Task: estimate the HSE06 result for Li2CdGeSe2S2 [P1].
Answer: volume 23.2 Å³ per atom

Q: What does r²SCAN+D3(BJ)-ATM give for RbB2NbO6 [R-3]?
A: The static dielectric constant is 11.3.

Q: What does PBEsol give for LuGa2N3 [Imm2]?
A: The mean electron effective mass is 0.23 electron masses.

Q: What does HSE06 give for ordered Sc0.25Ga0.25Al0.5N [Cmmm]?
A: The calculated band gap is 3.47 eV.

Q: What does SG4 give for luzonite-type In0.25Ga0.75P?
A: The volume is 21.2 Å³ per atom.

Task: estimate the PBEsol result for Hf4Zr2TiCrN4 [Imm2].
Answer: net magnetic moment 0.04 μB per atom

Task: estimate the r2SCAN result for CaAgIn [I4/mmm].
Answer: formation energy -0.40 eV per atom

Task: estimate the r2SCAN result for ordered CdGe0.5Si0.5As0.5P1.5 [P1].
Answer: static dielectric constant 13.2